Simulation summary

Sr2CrNbO6 (C2/m) / HSE (remark: not the ground state) / largest single-site spin moment (m_max): 2.556 Bohr magnetons
BaSrCu2Zn2 (P-3m1) / r²SCAN / phonon-limited in-plane resistivity ρab at room temperature: 15.20 micro-ohm cm / c-axis resistivity due to electron-phonon scattering at room temperature: 41.67 micro-ohm cm / electron-phonon interaction constant lambda: 0.321 / electron MFP at room temperature: 9.839 nm
trigonal AgC2N3 (P3121), +4.5% shear strain between [0001] and [11-20] / HSE06+BSE / ground-state direct-exciton binding energy: 0.586 eV / refractive index at 589 nm including excitonic effects: 2.106
ordered Cd0.25Zn0.75O (P-4m2) / MACE-MPA-0+D3(BJ) (machine-learned potential) (remark: without LO-TO splitting) / highest optical phonon frequency at Γ: 525 cm^-1